formula, case, method, remark, result
a parallel bilayer of PtSe2 on GaSe in AbbA CaB stacking, "sites lettered from the bottom, anions in capitals, strained to a common lattice", LDA, not checked against measurements, E_rel vs. AbbA BcA stacking -1.37 meV per unit cell; vdW gap d_vdW (atomic plane to atomic plane) 2.926 Å; potential step (top vacuum minus bottom vacuum) -123.7 mV; interlayer shear phonon frequency with the layers treated as rigid 16.0 1/cm; interlayer breathing mode of rigid layers 26.9 1/cm
parallel bilayer of CdI2-type PbCl2 on InSe midway between AbbA BcA and AbbA CaB stacking, "stacking notation starts at the bottom, capitals mark anions, common in-plane lattice imposed on the layers", optB86b-vdW, not checked against measurements; sensitive to the choice of valence shells, E_rel vs. AbbA BcA stacking 15.38 meV per unit cell; vdW gap d_vdW (atomic plane to atomic plane) 3.096 Å